First-principles data

We ran r2SCAN on tetragonal Ru2SiTa [I4/mmm, no. 139] and found that its elastic constant C11 is 356 GPa, its elastic constant C12 is 282 GPa, its elastic constant C13 is 204 GPa, its elastic constant C33 is 388 GPa, its elastic constant C44 is 100 GPa and its elastic constant C66 is 191 GPa. We ran r2SCAN on orthorhombic BiCaO4Tl [Imma, no. 74] and found that its E_hull is 103 meV/atom, its cohesive energy (E_coh) is 4.13 eV atom⁻¹, its mass density is 7.40 g/cm³ and its spin-orbit-corrected formation energy per atom is -1.496 eV atom⁻¹.